{"compound": "cubic GaAs", "method": "r2SCAN+rVV10", "lattice thermal conductivity along the most conductive direction at room temperature (BTE, r2SCAN) [W/(m·K)]": 45.97}
{"compound": "CdAl4Sb4S", "space_group": "I-4", "system": "temperature: 300", "method": "r2SCAN+rVV10", "lattice thermal conductivity along the most conductive direction at room temperature (BTE, r2SCAN) [W/(m·K)]": 7.01, "isotopically pure average lattice thermal conductivity at room temperature (r2SCAN, BTE) [W/(m·K)]": 6.66, "relative weight of four-phonon processes in the scattering of heat-conducting phonons at room temperature (r2SCAN Boltzmann transport) [%]": 10.5, "mean free path above which phonons carry half of the heat at room temperature (Boltzmann transport, r²SCAN) [nm]": 360.9, "κL along a at room temperature (BTE, r2SCAN) [W/(m·K)]": 7.01, "b-axis κl at room temperature obtained by solving the BTE with the r²SCAN functional [W/(m·K)]": 7.01}
{"compound": "inverse spinel Zn2SnO4", "space_group": "P4122", "system": "temperature: 300", "method": "r2SCAN+rVV10", "lattice thermal conductivity along the most conductive direction at room temperature (BTE, r2SCAN) [W/(m·K)]": 10.44, "isotopically pure average lattice thermal conductivity at room temperature (r2SCAN, BTE) [W/(m·K)]": 10.48, "relative weight of four-phonon processes in the scattering of heat-conducting phonons at room temperature (r2SCAN Boltzmann transport) [%]": 6.3, "mean free path above which phonons carry half of the heat at room temperature (Boltzmann transport, r²SCAN) [nm]": 187.9, "κL along a at room temperature (BTE, r2SCAN) [W/(m·K)]": 10.29, "b-axis κl at room temperature obtained by solving the BTE with the r²SCAN functional [W/(m·K)]": 10.29}
{"compound": "Bi3ScS6", "space_group": "P21/m", "system": "temperature: 300", "method": "r2SCAN+rVV10", "lattice thermal conductivity along the most conductive direction at room temperature (BTE, r2SCAN) [W/(m·K)]": 1.94, "isotopically pure average lattice thermal conductivity at room temperature (r2SCAN, BTE) [W/(m·K)]": 1.22, "relative weight of four-phonon processes in the scattering of heat-conducting phonons at room temperature (r2SCAN Boltzmann transport) [%]": 11.0, "mean free path above which phonons carry half of the heat at room temperature (Boltzmann transport, r²SCAN) [nm]": 8.2, "κL along a at room temperature (BTE, r2SCAN) [W/(m·K)]": 0.62, "b-axis κl at room temperature obtained by solving the BTE with the r²SCAN functional [W/(m·K)]": 1.94}
{"compound": "SiS2", "space_group": "P21/c", "method": "r2SCAN+rVV10", "lattice thermal conductivity along the most conductive direction at room temperature (BTE, r2SCAN) [W/(m·K)]": 8.10}
{"compound": "Sr2SCl2", "space_group": "P-3m1", "method": "r2SCAN+rVV10", "lattice thermal conductivity along the most conductive direction at room temperature (BTE, r2SCAN) [W/(m·K)]": 1.46}
{"compound": "ordered Ge0.125Si0.875", "space_group": "P-43m", "method": "r²SCAN", "lattice thermal conductivity along the most conductive direction at room temperature (BTE, r2SCAN) [W/(m·K)]": 68.64}
{"compound": "ScSbS3", "space_group": "Pnma", "system": "temperature: 300", "method": "r2SCAN+rVV10", "lattice thermal conductivity along the most conductive direction at room temperature (BTE, r2SCAN) [W/(m·K)]": 5.41, "isotopically pure average lattice thermal conductivity at room temperature (r2SCAN, BTE) [W/(m·K)]": 2.72, "relative weight of four-phonon processes in the scattering of heat-conducting phonons at room temperature (r2SCAN Boltzmann transport) [%]": 10.7, "mean free path above which phonons carry half of the heat at room temperature (Boltzmann transport, r²SCAN) [nm]": 13.6, "κL along a at room temperature (BTE, r2SCAN) [W/(m·K)]": 1.55, "b-axis κl at room temperature obtained by solving the BTE with the r²SCAN functional [W/(m·K)]": 5.41}